First-principles data

At the HSE06 + SOC level, CB electrons in orthorhombic BaLa2Ti3O10 [Cmcm] shows a peak thermoelectric power factor per relaxation time at room temperature of 4.1 ×10¹⁰ W/(m K² s), a peak thermoelectric power factor per relaxation time at 600 K of 7.9 ×10¹⁰ W/(m K² s) and a peak thermoelectric power factor per relaxation time at 900 K of 12 ×10¹⁰ W/(m K² s).
At the r²SCAN + SOC level, CB electrons in triclinic mercuric tellurite [P-1] shows a S (900 K, doping 1e+18 cm⁻³) of -712 μV K⁻¹, a S (900 K, doping 1e+19 cm⁻³) of -514 μV K⁻¹, a S (900 K, doping 1e+20 cm⁻³) of -318 μV K⁻¹ and a S (900 K, doping 1e+21 cm⁻³) of -132 μV K⁻¹.
At the HSE06 + SOC level, CB electrons in tetragonal La2MoO6 [I-42m] shows a S (300 K, doping 1e+18 cm⁻³) of -760 μV K⁻¹, a S (300 K, doping 1e+19 cm⁻³) of -562 μV K⁻¹, a S (300 K, doping 1e+20 cm⁻³) of -364 μV K⁻¹ and a S (300 K, doping 1e+21 cm⁻³) of -173 μV K⁻¹.
According to r²SCAN, Na2PdS2 [Cmc21] has a n (E ∥ a) of 2.980, a n_b of 2.070 and a refractive index for light polarized along the c axis of 2.251.
According to r²SCAN, c-boron monoarsenide has a hole Fröhlich polaron binding energy of 0.4 meV and a large-polaron binding energy for electrons of 0.4 meV.
According to r²SCAN+U+rVV10 and HSE06, alpha-vanadium oxysulfate has a static k value of 6.9.
According to HSE06 + SOC, p-type conduction in orthorhombic YVO2(SeO3)2 [Aem2] has a peak thermoelectric power factor per relaxation time at room temperature of 5.7 ×10¹⁰ W/(m K² s), a peak thermoelectric power factor per relaxation time at 600 K of 11 ×10¹⁰ W/(m K² s) and a peak thermoelectric power factor per relaxation time at 900 K of 16 ×10¹⁰ W/(m K² s).
At the r²SCAN+U level, trigonal MnAs2O6 [P-31m] shows a formation energy from the elements of -1.64 eV per atom.